We ran scalar-relativistic r2SCAN on a pair of neutral O and Ge atoms in vacuum (lowest electronic state found, classical scattering, repulsive part of the potential, O projectile on a stationary Ge target, lab-frame energy) (remark: not checked against measurements) and found that its nuclear stopping power per unit atomic number density at 122 eV is 86.9 eV Å², its nuclear stopping power per unit atomic number density at 366 eV is 152 eV Å², its nuclear stopping power per unit atomic number density at 1220 eV is 237 eV Å² and its nuclear stopping power per unit atomic number density at 3661 eV is 321 eV Å². We ran r2SCAN-D4//ωB97X-D3(BJ) on the NbCl<sub>3</sub> + F⁻ channel of DEA to gaseous NbFCl<sub>3</sub> (remark: not checked against measurements) and found that its 0 K thermochemical limit for the reaction is 2.41 eV. We ran r2SCAN + SOC on CaCu5-type YCu<sub>5</sub> [#191] (remark: not checked against measurements) and found that its ballistic-limit conductance per cross-sectional area, current crossing the (0001) plane is 0.972 ×10¹⁵ S/m², its ballistic-limit conductance per cross-sectional area, current crossing the (10-10) plane is 0.589 ×10¹⁵ S/m², its ballistic-limit conductance per cross-sectional area, current crossing the (11-20) plane is 0.621 ×10¹⁵ S/m², its ballistic-limit conductance per cross-sectional area, current crossing the (10-11) plane is 0.879 ×10¹⁵ S/m² and its ballistic conductance per area, mean over all planes is 0.773 ×10¹⁵ S/m². When the etch step *AlF + HCl(g) → *AlF-Cl + H (on 1 O) (HCl splitting its H-Cl bond) on amorphous Al<sub>2</sub>O<sub>3</sub> surface with 7.2 fluorine atoms per square nanometer (at a site with one Al that starts bonded to F at 1.78, O at 1.80, O at 1.88, O at 1.88 and O at 1.88 Å, 1.11 nm² cell) is calculated with r2SCAN+rVV10 (remark: one patch of a glass that a learned potential made; one site of one small amorphous model; the surface is metastable, as it has a lower form), the vibrational zero-point correction to ΔE‡ with respect to the pre-reaction adsorption complex is -0.06 eV, the ZPE correction to E<sub>TS</sub> (referenced to the separated reactants) is 0.00 eV and the zero-point contribution to the adsorption energy of the reactant is 0.06 eV. We ran rev-vdW-DF2 on an adsorption layer of NO on the (210) facet of HfSi (silicon termination, cell edges b < c < a) (supercell area of 1.07 nm²) and found that its surface work function at 0.9 adsorbates/nm² is 4.84 eV, its average net Bader charge on each adsorbate at 0.9 nm^-2 is -1.82 e, its surface work function at 3.7 adsorbates/nm² is 5.95 eV, its average net Bader charge on each adsorbate at 3.7 nm^-2 is -1.77 e, its surface work function at 5.6 adsorbates/nm² is 6.19 eV and its average net Bader charge on each adsorbate at 5.6 nm^-2 is -1.77 e. When the reaction Ru(acac)* → Ru(CH3C(O)CHC(CH2)O)* + H* on Ru(10-11) (acac: acetylacetonate) is calculated with RPBE//rev-vdW-DF2 (remark: this method puts whole depositions too far uphill; close to its periodic image, so may depend on the cell's size), the Δ<sub>r</sub>E for separately adsorbed species is -0.41 eV. We ran r2SCAN on Mg-doped monoclinic HfO<sub>2</sub> (P21/c) with Mg on 6.25% of cation sites and charge-compensating vacancies on 3.12% of O sites (fully relaxed, single Hf<sub>30</sub>Mg<sub>2</sub>O<sub>62</sub> SQS) and found that its average low-frequency dielectric constant at constant strain is 16.9, its lowest eigenvalue of the clamped static dielectric tensor is 14.6, its intermediate principal clamped static permittivity ε^S is 17.5 and its largest eigenvalue of the static dielectric tensor at fixed strain is 18.5. When an O atom (bonded to 1 In and 2 Ga at 1.93 to 2.05 Å) in amorphous In-Ga oxide (In:Ga = 2:1) (defect-free, quenched sample 2) is calculated with HSE06 on r2SCAN geometries (remark: such values missed their lab check; a learned potential made the glass), the ¹⁷O quadrupole coupling constant (C_Q) is 5.99 MHz. When the GaH(OH) + H⁻ channel of DEA to gaseous GaH<sub>2</sub>(OH) is calculated with CCSD(T)//ωB97X-D3(BJ) (remark: not checked against measurements), the 0 K thermochemical limit for the reaction is 2.67 eV. When an ordered monolayer of the sulfonic acid C4H10O3S (R-SO3H → RSO3* + ½ H2, R = butyl) on bare (110)-oriented tungsten surface is calculated with BEEF-vdW on rev-vdW-DF2 geometries (remark: not checked against measurements; a small difference, which magnifies errors), the incremental reaction energy per added molecule (3.54 → 4.04 nm⁻², negative if exothermic) is -2.9 eV and the incremental reaction energy per added molecule (4.04 → 4.72 nm⁻², negative if exothermic) is -2.0 eV. When an O atom (bonded to 1 In, 1 Ga and 1 Zn at 1.86 to 2.13 Å) in amorphous In-Ga-Zn oxide (In:Ga:Zn = 3:1:2) (defect-free, quenched sample 1) is calculated with HSE06 on r2SCAN geometries (remark: such values missed their lab check; a learned potential made the glass), the ¹⁷O quadrupole coupling constant (C_Q) is 4.05 MHz. We ran r2SCAN+rVV10 on In-alloyed layered hexagonal AlN (buckling fixed at zero) with an overall In cation fraction of 8.33% and doped and undoped layers alternating along the c axis (unstrained Al<sub>44</sub>In<sub>4</sub>N<sub>48</sub> supercell) and found that its volume/cation is 20.26 Å^3 and its axial ratio c/a is 1.274.